{"compound": "zinc-blende ZnS", "space_group": "F-43m", "system": "Sn migration by the vacancy mechanism, path: the lowest for long-range travel, on Zn's site, paired with a vacancy of Zn, charge 0", "method": "HSE06 hybrid DFT", "remark": "a rival form or path lies close; not checked against measurements", "ΔV_m (> 0 if the migration barrier rises under compression) [Å³]": 4.9, "rate of change of the diffusion barrier with equibiaxial tensile strain in the (001) plane, lowest value over orientations [meV/%]": -47, "strain derivative of the migration barrier for biaxial strain in the (001) plane (tensile positive), maximum over orientations [meV/%]": 37, "minimum strain derivative of the migration barrier over orientations, uniaxial stress along [110] (tensile strain positive) [meV/%]": -27, "max. dE_m/dε over orientations (uniaxial stress ∥ [110], tensile ε > 0) [meV/%]": 41}
{"compound": "cubic GaAs", "system": "interstitial sulfur (S(i)) diffusion, path: the lowest for long-range travel, charge 0", "method": "HSE06 hybrid DFT", "remark": "the same calculation in r2SCAN missed its lab check", "ΔV_m (> 0 if the migration barrier rises under compression) [Å³]": 3.3, "rate of change of the diffusion barrier with equibiaxial tensile strain in the (001) plane, lowest value over orientations [meV/%]": -40, "strain derivative of the migration barrier for biaxial strain in the (001) plane (tensile positive), maximum over orientations [meV/%]": 29, "minimum strain derivative of the migration barrier over orientations, uniaxial stress along [110] (tensile strain positive) [meV/%]": -42, "max. dE_m/dε over orientations (uniaxial stress ∥ [110], tensile ε > 0) [meV/%]": 70}
{"compound": "rutile GeO2", "space_group": "P42/mnm, tetragonal", "system": "interstitial chromium (Cr(i)) diffusion, path: the lowest for long-range travel along one line, charge +3", "method": "DFT (PBEsol)", "remark": "a rival form or path lies close; not checked against measurements", "ΔV_m (> 0 if the migration barrier rises under compression) [Å³]": 1.1}
{"compound": "body-centered cubic Ta", "system": "diffusion of the Nb(Ta)-Vac(Ta) complex, path: the lowest for long-range travel", "method": "RPBE", "remark": "a rival form or path lies close; the same calculation in PBEsol missed its lab check", "ΔV_m (> 0 if the migration barrier rises under compression) [Å³]": 0.7, "rate of change of the diffusion barrier with equibiaxial tensile strain in the (110) plane, lowest value over orientations [meV/%]": -50, "strain derivative of the migration barrier for biaxial strain in the (110) plane (tensile positive), maximum over orientations [meV/%]": 33, "minimum strain derivative of the migration barrier over orientations, uniaxial stress along [100] (tensile strain positive) [meV/%]": -3, "max. dE_m/dε over orientations (uniaxial stress ∥ [100], tensile ε > 0) [meV/%]": -1}